With r2SCAN meta-GGA, we obtain for Mg8AuAl2 in Immm a reflectance (λ = 450 nm) of 81 %, a reflectance (λ = 550 nm) of 79 %, a reflectance (λ = 633 nm) of 77 % and a reflectance (λ = 650 nm) of 76 %. With r2SCAN meta-GGA, we obtain for BaRhIn₄ in Pmma a lightness (L*) of 82, a CIE 1976 a* coordinate of -2, a colour coordinate b* of 4 and a CIELAB chroma of 5. With r²SCAN shifted to the HSE06 gap, we obtain for Ce(CO₃)₂ in I4̄2d an index of refraction at 589 nm for light polarized perpendicular to the c-axis of 2.49 and a real part of the refractive index for E ∥ c at 589 nm of 2.50. Calculations on LiPbUS₄ in Imma with HSE06 hybrid DFT yield a calculated lowest direct bandgap of 1.66 eV. Calculations on Hg2Ga2Br7 in Cm with r²SCAN+rVV10 yield a μ_0M of 0.014 T and a spin polarization ratio at the Fermi level of -20 %. With r2SCAN meta-GGA, we obtain for Ba2LaF8 in Immm an interband ε_2 at 0.5 eV of 2.1, an interband ε_2 at 0.75 eV of 1.9, an interband ε_2 at 1 eV of 2.0, an interband ε_2 at 1.25 eV of 1.8, an interband ε_2 at 1.5 eV of 1.2 and an interband ε_2 at 2 eV of 0.31. With HSE06 hybrid DFT, we obtain for Ag₂FeGaO₄ in P3̄m1 a max abs(m) in Fe atomic spheres of 4.04 μB and a max abs(m) in O atomic spheres of 0.28 μB. Calculations on Na₃Tl₂CaO₆ in C2/m with r2SCAN meta-GGA yield an average volume per atom of 13 Å^3/atom.